Computed values

r²SCAN+SOC gives RbTlF₄ (Pbcm, #57) a valence-band spin-splitting energy of 0.00 meV, a VB spin-splitting coefficient α of 0.00 eV Å, a spin splitting of the conduction band of 0.00 meV and a linear spin-splitting coefficient of the conduction band of 0.00 eV Å.

r²SCAN+SOC predicts that InIrSe₃ (C2/m, #12) has a valence-band spin-splitting energy of 0.00 meV, a VB spin-splitting coefficient α of 0.00 eV Å, a spin splitting of the conduction band of 0.00 meV and a linear spin-splitting coefficient of the conduction band of 0.00 eV Å.

r²SCAN+SOC predicts that ordered Sr₀.₅Ca₀.₅Po (R3̄m, #166) has a valence-band spin-splitting energy of 0.00 meV, a VB spin-splitting coefficient α of 0.00 eV Å, a spin splitting of the conduction band of 0.00 meV and a linear spin-splitting coefficient of the conduction band of 0.00 eV Å.

r²SCAN+SOC predicts that Cs₂AgClF₈ (Immm, #71) has a valence-band spin-splitting energy of 0.00 meV, a VB spin-splitting coefficient α of 0.00 eV Å, a spin splitting of the conduction band of 0.00 meV and a linear spin-splitting coefficient of the conduction band of 0.00 eV Å.

r²SCAN+SOC gives LaCu₂AlS₄ (I222, #23) a valence-band spin-splitting energy of 0.00 meV and a spin splitting of the conduction band of 26 meV.

r²SCAN+SOC gives RbRhH₄ (P1̄, #2) a valence-band spin-splitting energy of 0.00 meV, a VB spin-splitting coefficient α of 0.00 eV Å, a spin splitting of the conduction band of 0.00 meV and a linear spin-splitting coefficient of the conduction band of 0.00 eV Å.

r²SCAN+SOC predicts that K₄PoSe (P4/mmm, #123) has a valence-band spin-splitting energy of 0.00 meV, a VB spin-splitting coefficient α of 0.00 eV Å, a spin splitting of the conduction band of 0.00 meV and a linear spin-splitting coefficient of the conduction band of 0.00 eV Å.

r²SCAN+SOC gives silicon diselenide (P4̄m2, #115) a valence-band spin-splitting energy of 0.00 meV, a VB spin-splitting coefficient α of 0.09 eV Å and a spin splitting of the conduction band of 0.00 meV.

r²SCAN+SOC predicts that SrAg₂SiSe₄ (I222, #23) has a valence-band spin-splitting energy of 0.00 meV, a spin splitting of the conduction band of 0.00 meV and a linear spin-splitting coefficient of the conduction band of 0.07 eV Å.

r²SCAN+SOC gives stannous oxide (P2₁2₁2₁, #19) a valence-band spin-splitting energy of 0.00 meV, a VB spin-splitting coefficient α of 0.05 eV Å, a spin splitting of the conduction band of 0.00 meV and a linear spin-splitting coefficient of the conduction band of 0.22 eV Å.

r²SCAN+SOC predicts that CdAsP (I2₁2₁2₁, #24) has a valence-band spin-splitting energy of 19 meV, a spin splitting of the conduction band of 0.00 meV and a linear spin-splitting coefficient of the conduction band of 0.05 eV Å.

r²SCAN+SOC gives RbCd(CO₃)F (P6̄m2, #187) a valence-band spin-splitting energy of 0.00 meV and a spin splitting of the conduction band of 0.00 meV.